DFT results

| Crystal | Symmetry | Functional | Remark | net magnetization [Bohr magnetons per atom] |
|---|---|---|---|---|
| BiInO4 | P2/c, #13 | r2SCANh | - | 0.00 |
| A15 Ta3Au | Pm-3n, #223 | DFT-r2SCAN | the magnetic order is undecided | 0.11 |
| Sr2Ag2Sn | C2/c, #15 | DFT-r2SCAN | - | 0.00 |
| BaPd3Au2 | P6/mmm | DFT-r2SCAN | - | 0.00 |
| Th2Se5 | Pbcn, #60 | DFT-r2SCAN | - | 0.00 |
| Mg3ZnSe4 | Pmn21 | r2SCAN+rVV10 | - | 0.00 |
| Be2TeSe | P-4m2, #115 | r2SCAN+rVV10 | - | 0.00 |
| Pt2CuH2 | I4/mmm, #139 | DFT-r2SCAN | - | 0.00 |
| La5Si3 | P63/mcm, #193 | r2SCAN+rVV10 | the magnetic order is undecided | 0.30 |
| Sr2RhO3 | Immm, #71 | DFT-r2SCAN | - | 0.00 |
| ScHfN2 | P63/mmc, #194 | DFT-r2SCAN | the magnetic order is undecided | 0.05 |
| LuSnO | P4/nmm, #129 | DFT-r2SCAN | - | 0.00 |
| Ca2Mn2Ni15 | R-3m, #166 | DFT-r2SCAN | - | 0.86 |
| Hg7Cd24NbTe32 | Cm, #8 | r2SCAN+rVV10 | the magnetic order is undecided | 0.05 |
| ZrTeSe | P3m1, #156 | DFT-HSE06 | - | 0.00 |
| Pd2Si3 | P63/mmc, #194 | DFT-r2SCAN | - | 0.00 |
| N-Nb2O5 | C2/m | DFT-r2SCAN | - | 0.00 |
| YInTe2 | R3m | r2SCAN+rVV10 | - | 0.00 |
| Ba4MgSi2N6 | Fddd, #70 | DFT-HSE06 | - | 0.00 |
| Rh2TaGa | Fm-3m | DFT-r2SCAN | the magnetic order is undecided | 0.14 |
| GdNiO2 | C2/m, #12 | r2SCAN+U | - | 0.00 |
| NaLuO2 | R-3m, #166 | DFT-r2SCAN | - | 0.00 |
| ramsayite (Na2Ti2Si2O9) | - | r2SCAN+U | - | 0.00 |
| PbO | P4/nmm, #129 | r2SCAN+U | - | 0.00 |